Simulation summary

HSE06 predicts that Lu10CuAu (space group I4/mmm) has a DOS near EF (about ±0.4 eV) of 1.002 states/eV per atom.
LDA predicts that V3Mo (space group No. 12) has a DOS near EF (about ±0.4 eV) of 1.234 states/eV per atom.
HISS predicts that WSi5C6 (space group P3m1) has a DOS near EF (about ±0.4 eV) of 0.116 states/eV per atom, a Hill shear modulus of 183.0 GPa, a Hill Young's modulus EH of 441.6 GPa, an elastic constant C11 of 537.7 GPa, an elastic constant C12 of 134.4 GPa and an elastic constant C13 of 81.71 GPa.
r2SCAN+rVV10 predicts that MgCd5Zn4Sn2 (space group I4/mmm) has a DOS near EF (about ±0.4 eV) of 0.317 states/eV per atom.
HSE06 predicts that LaIn2Al2 (space group No. 139) has a DOS near EF (about ±0.4 eV) of 0.419 states/eV per atom and a maximum zone-centre vibrational frequency of the computational cell of 255.1 cm⁻¹.
PBEsol gives MnFeNi10 (space group No. 12) a DOS near EF (about ±0.4 eV) of 1.134 states/eV per atom, a spin polarization near the Fermi level of -34.62 %, a Hill shear modulus of 110.2 GPa, a Hill Young's modulus EH of 283.6 GPa, a max. atomic spin moment ms of 3.035 μB and a Poisson's ratio νH in the Hill approximation of 0.287.
HSEsol gives Ga3N2As (space group No. 156) (+1% biaxial strain in the (10-10) plane) a DOS near EF (about ±0.4 eV) of 0.067 states/eV per atom, an energy difference ΔE with respect to the unstrained lattice of 2.414 meV atom⁻¹ and an average in-plane stress (tensile positive) of 2.661 GPa.
r2SCAN+SOC gives Hf6Sc2In (space group No. 71) a DOS near EF (about ±0.4 eV) of 1.067 states/eV per atom.
r2SCAN predicts that LaYPd2 (space group No. 6) has a DOS near EF (about ±0.4 eV) of 0.659 states/eV per atom.
HSE06 predicts that Zr4CoNi (space group No. 97) has a DOS near EF (about ±0.4 eV) of 0.814 states/eV per atom, a maximum zone-centre vibrational frequency of the computational cell of 203.4 cm⁻¹ and a ΔH_mix relative to Zr2Co (I4/mcm) and Zr2Ni (I4/mcm) of 12.50 meV atom⁻¹.
HSE06+D3(BJ) gives HfV3S3Se5 (space group Pm) a DOS near EF (about ±0.4 eV) of 0.210 states/eV per atom, a spin polarization near the Fermi level of 53.71 % and a max. atomic spin moment ms of 1.540 μB.
r2SCAN gives Pb7Ge9 (space group No. 156) (on the lattice of Sn7Ge9) a DOS near EF (about ±0.4 eV) of 0.203 states/eV per atom.
PBEsol gives SrZnCdGeSi (space group No. 5) a DOS near EF (about ±0.4 eV) of 0.272 states/eV per atom and a maximum zone-centre vibrational frequency of the computational cell of 340.7 cm⁻¹.
PBEsol gives V4TiO8 (space group No. 12) (on the lattice of Al4TiO8) a DOS near EF (about ±0.4 eV) of 0.589 states/eV per atom, a spin polarization near the Fermi level of 77.10 % and a max. atomic spin moment ms of 1.583 μB.
HSEsol predicts that Sc6NiPd2Zn3 (space group No. 65) has a DOS near EF (about ±0.4 eV) of 0.500 states/eV per atom and a maximum zone-centre vibrational frequency of the computational cell of 267.0 cm⁻¹.
HSE06 predicts that GeNb2GaSb2 (space group P-4m2) has a DOS near EF (about ±0.4 eV) of 0.307 states/eV per atom and a maximum zone-centre vibrational frequency of the computational cell of 260.5 cm⁻¹.